Simulation summary

SrGa (Cmcm) by DFT-r2SCAN -> Sr 4d projected DOS at the Fermi level (states/eV per Sr atom) 0.68, Ga 4s projected DOS at the Fermi level (states/eV per Ga atom) 0.025, Ga 4p projected DOS at the Fermi level (states/eV per Ga atom) 0.94
SrYAgF6 (P-31c) by DFT-r2SCAN -> average Bader volume of Ag 20.8 Å^3, average Bader volume of Sr 17.8 Å^3, average Bader volume of Y 12.3 Å^3, average Bader volume of F 17.7 Å^3
Ni2SnTe2 (P63/mmc) by r²SCAN+rVV10 -> electronic DOS at the Fermi energy 0.61 per eV per atom
Mg14ZnSb (Amm2) by DFT-r2SCAN -> cell volume per atom 22 Å^3/atom
MgNiCuGa (F-43m) by DFT-r2SCAN -> plasma frequency 7.50 eV, vF,rms 8.89 ×10⁵ m/s, ρ·λ 7.84 ×10⁻¹⁶ Ω m²
Pb2GdSbO6 (C2/m) by DFT-r2SCAN -> cell volume per atom 15 Å^3/atom
Sr3Pt2O6 (C2/c) by r²SCAN shifted to the HSE06 gap -> direct absorption edge (α = 1 μm⁻¹) 3.78 eV, calculated offset of the absorption onset above the band gap 0.18 eV, direct absorption edge (α = 10 μm⁻¹) 4.19 eV, α at 589 nm (direct transitions only) 0.00 per μm, ideal solar cell efficiency η (thickness L = 0.5 μm, direct absorption) 0.4 %
La8RhPd2 (C2/m) by DFT-r2SCAN -> net magnetization 0.1 Bohr magnetons per atom